DFT results

c-Si, substitutional Cd dopant (Cd_{Si}), charge 0, spin 1, about C3v symmetry, nucleus: Si with 4 Si at 2.33 to 2.36 Å, 4.71 Å from the atom with the most spin, mean of 3 alike by HSE06 (remark: the ground state is unsure) → net spin on the atom (in its Voronoi cell) 0.013 electrons, net s spin on the atom (in its PAW sphere) 0.001 electrons, net p spin on the atom (in its PAW sphere) 0.007 electrons